## La3Bi2S (space group P-3m1)
MACE-MPA-0 (machine-learned potential) results
bulk elastic modulus: 51 GPa

## BaMgS2, (001) film, ca. 9 Å thick, in the ordered crystal's own setting, outermost Ba sites occupied by Ca
GGA-PBEsol results
ionization potential (IP): 5.07 eV

## TaFe (space group Pm-3m), (110) surface, 4.3 Å film
LDA results
density of states within about 0.2 eV of the Fermi energy: 0.851 states/eV per atom
maximum atom-resolved spin moment: 0.000 μB

## Rb2MgZnAu2Te4 (space group C222, #21)
HSE06 results
electron effective mass m*: 0.25 m₀

## CaZrSiGeO7 (space group P1, #1)
r²SCAN results
crystallographic density D_x: 3.990 g/cm³
mean NN distance: 1.768 Å
lattice parameter a: 4.787 Å
b: 5.590 Å
unit-cell parameter c: 5.600 Å
average distance from Si to its 4 nearest neighbors: 1.636 Å

## UPb2TeO8 (space group P2_1/c, #14), neutral Vac_O center (site 3 of 4), 24-atom simulation cell, with respect to the elemental phases
HSE06 results
remark: doubtful: it includes the strain energy of another functional's geometry
defect formation energy: 3.45 eV

## Ta3Nb2VC6 (space group C2/m, #12)
HSE06 results
remark: doubtful: it includes the strain energy of another functional's geometry
formation energy: -0.67 eV atom⁻¹

## TiMn2Ga3 (space group Cmmm, #65), (100) facet, d_slab = 5.7 Å
GGA-PBEsol results
remark: doubtful
surface formation energy: 1.60 J/m²